DFT-PBE run on NiOCl, sheet, with the lattice vectors of CrOCl finished: magnetic moment = 0.22 μB/atom
DFT-PBE run on VTi3O8 (P2/m) finished: magnetic moment = 0.08 μB/atom
DFT-PBE run on MnHgTe2 (P-4m2), -0.75% biaxial strain parallel to (001) finished: magnetic moment = 0.00 μB/atom
DFT (r2SCAN) run on NiFeO2 (Fd-3m) (remark: not the ground state) finished: magnetic moment = 1.50 μB/atom
DFT-PBE run on LaCeBr6 (P-6), +3% uniaxial strain along [0001] finished: magnetic moment = 0.12 μB/atom
rSCAN run on Ni finished: magnetic moment = 0.73 μB/atom [measured: saturation moment per atom 0.615 μB (fcc, 0 K)]
DFT (r2SCAN) run on K3VO3F2 (Fmm2) finished: magnetic moment = 0.00 μB/atom
TPSS run on Heusler SnMnRh2 finished: magnetic moment = 1.21 μB/atom [measured: saturation moment per atom 0.775 μB (Heusler, 5 K)]
PBE+D3(BJ) run on VWS3Se (P3m1) finished: magnetic moment = 0.14 μB/atom
DFT (LDA) run on Fe2SeTe (P4mm) finished: magnetic moment = 0.82 μB/atom
DFT-PBE run on ZrTiCrN3 (Imm2), +1% biaxial strain parallel to (001) finished: magnetic moment = 0.37 μB/atom
DFT-PBE run on CrVSe2 (C2/m), +1% biaxial strain parallel to (001) finished: magnetic moment = 0.00 μB/atom
DFT (LDA) run on Co3TaAl2 (Cm) finished: magnetic moment = 0.00 μB/atom
DFT-PBE run on AgRu (Cmmm), under an applied pressure of 3 GPa (remark: doubtful) finished: magnetic moment = 0.27 μB/atom
DFT-PBE run on MnTiBa2Sb4 (I-4m2) (remark: doubtful) finished: magnetic moment = 0.38 μB/atom
DFT-PBEsol run on FePtNi (P3m1), -1% biaxial strain in the (0001) plane finished: magnetic moment = 1.25 μB/atom
DFT-PBE run on CuNi (R-3m), with the lattice vectors of PtCu finished: magnetic moment = 0.21 μB/atom
DFT-PBE run on Al2ZnNi2Fe (Pm) finished: magnetic moment = 0.06 μB/atom
PBE+U run on Ba3CoPtO6 (C2/c) finished: magnetic moment = 0.27 μB/atom
DFT-PBE run on VHfN2 (P4/mmm) (remark: doubtful) finished: magnetic moment = 0.32 μB/atom
DFT-PBEsol run on MnPtCoFe5 (P4/mmm) (remark: doubtful) finished: magnetic moment = 1.21 μB/atom
WC run on PtNi2 (Cmmm) finished: magnetic moment = 0.50 μB/atom
DFT (LDA) run on CoRuTaTi (Pmmm), with the lattice vectors of TiTaRuAl finished: magnetic moment = 0.32 μB/atom
DFT-PBEsol run on Co3Rh (P-6m2), under an applied pressure of 10 GPa finished: magnetic moment = 0.00 μB/atom
DFT (LDA) run on VSnS4 (C2/m), +1.6% uniaxial strain along [001] finished: magnetic moment = 0.00 μB/atom
DFT (r2SCAN) run on NiCo2Fe3 (P-3m1) finished: magnetic moment = 2.24 μB/atom
DFT-PBEsol run on NiCoFe2 (Pmma), +1% biaxial strain parallel to (010) finished: magnetic moment = 1.78 μB/atom
DFT (LDA) run on CuMg3O4 (P2/m) finished: magnetic moment = 0.00 μB/atom
LAK run on Ru2MnSi (Fm-3m), with the lattice vectors of MnFe2Si finished: magnetic moment = 0.76 μB/atom
HSE06@PBE run on IrLi2O3 (C2/m), uniaxial [001] strain of +3%, laterally clamped finished: magnetic moment = 0.17 μB/atom
DFT (LDA) run on ReWS2Se2 (P-6m2), under an applied pressure of 6 GPa finished: magnetic moment = 0.00 μB/atom
DFT (LDA) run on Pt6CoMn (P4/mmm) finished: magnetic moment = 0.86 μB/atom